Simulation summary

orthorhombic ordered W<sub>0.75</sub>Mo<sub>0.25</sub>O<sub>3</sub> (Pmm2, No. 25) ((001) biaxial strain, ε = -1.6%) was studied in PBE, where its strain energy equals 9.273 meV/atom and its ⟨σ<sub>∥</sub>⟩ (tension positive) equals -6.133 GPa. anatase titanium dioxide (I4<sub>1</sub>/amd, No. 141) ((001) biaxial strain, ε = +2%) was studied in PBE, where its strain energy equals 7.785 meV/atom and its ⟨σ<sub>∥</sub>⟩ (tension positive) equals 5.348 GPa. Within PET-MAD-S 1.6 (machine-learned potential), tetragonal ordered Sc<sub>0.5</sub>In<sub>0.5</sub>N (P4/mmm, No. 123) (uniaxially strained by -0.5% along [110]) is found to have a strain energy of 0.271 meV/atom and an applied uniaxial stress (σ > 0 for tension) of -1.419 GPa. trigonal Sn<sub>2</sub>Si<sub>4</sub>C<sub>3</sub>Ge<sub>3</sub> (P3m1, No. 156) (+3.6% biaxial strain in (0001), no Poisson relaxation) was studied in rev-vdW-DF2 (remark: doubtful), where its strain energy equals 23.77 meV/atom and its ⟨σ<sub>∥</sub>⟩ (tension positive) equals 6.138 GPa. Within PET-OMat-S (machine-learned potential), an isolated sheet of PtAsF (uniaxially strained in-plane by +3%, normal to a shortest lattice vector, remaining dimensions unchanged) is found to have a strain energy of 4.011 meV/atom and a uniaxial stress (tension positive) of 1.290 N/m. Within CHGNet 0.3.0+D3(BJ) (machine-learned potential), AlBNP (P-6m2) (-2% uniaxial strain along [11-20]) is found to have a strain energy of 0.682 meV/atom and an applied uniaxial stress (σ > 0 for tension) of -2.108 GPa. SnGeSi2O8 (Cmm2) (+1.2% uniaxial strain along [100]) was studied in rigid-ion Morse (force field), where its strain energy equals 1.581 meV/atom and its applied uniaxial stress (σ > 0 for tension) equals 4.392 GPa. hexagonal Na<sub>6</sub>PBi (P-6m2, No. 187) ((0001) biaxial strain, ε = +0.75%) was studied in PET-OMAD-S (machine-learned potential), where its strain energy equals 0.527 meV/atom and its ⟨σ<sub>∥</sub>⟩ (tension positive) equals 0.412 GPa. tetragonal Pb2HfNbO6 (P4/mmm, no. 123) (-1.5% biaxial strain in the (001) plane) was studied in PBEsol (remark: doubtful), where its strain energy equals 7.963 meV/atom. antiperovskite Sr<sub>3</sub>SnO (uniaxially strained by -3% along [110]) was studied in PBE+D3(BJ), where its strain energy equals 7.472 meV/atom and its applied uniaxial stress (σ > 0 for tension) equals -3.051 GPa. Al2AsSb (R3m) (-1.6% biaxial strain in the (0001) plane) was studied in PBE+D3 (remark: doubtful: it includes the strain energy of another functional's geometry), where its strain energy equals 0.739 meV/atom. Within PET-OMAD-S (machine-learned potential), Ag3Pt (Pm-3m) (+0.75% biaxial strain in the (001) plane) is found to have a strain energy of 0.570 meV/atom and a ⟨σ<sub>∥</sub>⟩ (tension positive) of 0.760 GPa. Within MACE-MPA-0 (machine-learned potential), Zr2SiPb (Pmn21) (-2% uniaxial strain along [010]) is found to have a strain energy of 2.070 meV/atom and an applied uniaxial stress (σ > 0 for tension) of -1.608 GPa. zincblende zinc sulfide (F-43m, No. 216) (applied [001]–[110] shear of +2.25%) was studied in Stillinger-Weber (force field), where its strain energy equals 0.750 meV/atom and its stress in shear equals 0.549 GPa. alpha-lead(II) oxide ((001) biaxial strain, ε = +2.25%) was studied in r²SCAN+rVV10, where its strain energy equals 6.786 meV/atom and its ⟨σ<sub>∥</sub>⟩ (tension positive) equals 2.433 GPa. Within SevenNet-0+D3(BJ) (machine-learned potential), cubic rubidium chloride (RbCl) (Pm-3m, No. 221) ((111) biaxial strain, ε = +1%) is found to have a strain energy of 0.539 meV/atom and a ⟨σ<sub>∥</sub>⟩ (tension positive) of 0.281 GPa. monoclinic TaMo<sub>3</sub>S<sub>6</sub>Se<sub>2</sub> (Pm, No. 6) ((001) biaxial strain, ε = -2%) was studied in PBE+D3(BJ), where its strain energy equals 12.21 meV/atom and its ⟨σ<sub>∥</sub>⟩ (tension positive) equals -5.221 GPa. Ge7Si5 (Cm) (+4.5% shear strain between [001] and [010]) was studied in Tersoff (force field), where its strain energy equals 7.391 meV/atom and its stress in shear equals 2.436 GPa. Si5Ge3 (P-43m) (-2% biaxial strain in the (110) plane) was studied in GFN1-xTB (tight binding), where its strain energy equals 8.965 meV/atom and its ⟨σ<sub>∥</sub>⟩ (tension positive) equals -3.152 GPa. rhombohedral Li2TiWF12 (R-3m, no. 166) (-3% biaxial strain in the (0001) plane) was studied in PBE+D3(BJ), where its strain energy equals 6.605 meV/atom and its ⟨σ<sub>∥</sub>⟩ (tension positive) equals -1.800 GPa. rhombohedral Sc<sub>2</sub>In<sub>2</sub>Al<sub>3</sub>N<sub>7</sub> (R3m, No. 160) ((0001) biaxial strain, ε = -3%) was studied in CHGNet 0.3.0 (machine-learned potential), where its strain energy equals 21.67 meV/atom and its ⟨σ<sub>∥</sub>⟩ (tension positive) equals -11.18 GPa. Within r2SCAN, tetragonal Ba<sub>4</sub>Zr<sub>3</sub>SnO<sub>12</sub> (P4/mmm, No. 123) ((001) biaxial strain, ε = -1%) is found to have a strain energy of 3.280 meV/atom and a ⟨σ<sub>∥</sub>⟩ (tension positive) of -3.661 GPa. cubic indium germanate ((001) biaxial strain, ε = +2%) was studied in r2SCAN, where its strain energy equals 11.03 meV/atom and its ⟨σ<sub>∥</sub>⟩ (tension positive) equals 8.617 GPa. tetragonal TaSbV<sub>2</sub>O<sub>10</sub> (P4, No. 75) ((001) biaxial strain, ε = -1.6%) was studied in PET-OMat-S+D3(BJ) (machine-learned potential), where its strain energy equals 3.023 meV/atom and its ⟨σ<sub>∥</sub>⟩ (tension positive) equals -2.402 GPa. AgCuS (Pnma) (+1% uniaxial strain along [010]) was studied in PET-OMAD-S+D3(BJ) (machine-learned potential) (remark: doubtful: it relaxed to a cell whose proportions differ from the given one's by over 8%), where its strain energy equals 0.601 meV/atom and its applied uniaxial stress (σ > 0 for tension) equals 1.237 GPa. Within PBE, a sheet of LiBiCl4 (-0.75% biaxial strain in its plane) is found to have a strain energy of 0.379 meV/atom and a mean in-plane stress (σ<sub>xx</sub> + σ<sub>yy</sub>)/2 (negative in compression) of -0.185 N/m. trigonal HgZn<sub>3</sub>S<sub>2</sub>Te<sub>2</sub> (P3m1, No. 156) ((0001) biaxial strain, ε = -3%) was studied in PBEsol, where its strain energy equals 16.12 meV/atom and its ⟨σ<sub>∥</sub>⟩ (tension positive) equals -3.444 GPa. cubic ordered Mo<sub>0.25</sub>W<sub>0.75</sub> (Fm-3m, No. 225) ((001) biaxial strain, ε = -1%) was studied in optB88-vdW, where its strain energy equals 5.596 meV/atom and its ⟨σ<sub>∥</sub>⟩ (tension positive) equals -5.763 GPa. Within MACE-MPA-0 (machine-learned potential), trigonal Zr<sub>3</sub>CN<sub>2</sub> (P-3m1, No. 164) (uniaxially strained by +2.25% along [1-100]) is found to have a strain energy of 7.425 meV/atom and an applied uniaxial stress (σ > 0 for tension) of 8.330 GPa. Within CHGNet 0.3.0 (machine-learned potential), B2 CoFe (uniaxially strained by -2% along [110]) is found to have a strain energy of -2.892 meV/atom and an applied uniaxial stress (σ > 0 for tension) of 1.705 GPa. Within rev-vdW-DF2, rhombohedral Li<sub>4</sub>TaBiNb<sub>2</sub>O<sub>12</sub> (R3, No. 146) (uniaxial [0001] strain of +3%, laterally clamped) (remark: doubtful: it includes the strain energy of another functional's geometry) is found to have a strain energy of 0.365 meV/atom. Within GFN1-xTB (tight binding), Si4GeSn3 (P2) (+1.5% shear strain between [001] and [010]) is found to have a strain energy of 0.259 meV/atom and a stress in shear of 0.244 GPa.